Calculated properties

XeBr2 (space group I4/mmm) / SevenNet-0+D3(BJ) (machine-learned potential) (remark: doubtful: it relaxed to a cell whose proportions differ from the given one's by over 8%) / lowest optical-branch frequency at the BZ center (negative for an imaginary mode): 65.35 1/cm
ScAl3N4 (space group R3m), +1.5% biaxial strain in the (0001) plane / hybrid DFT (HSE06) / calculated VBM–CBM gap: 4.2 eV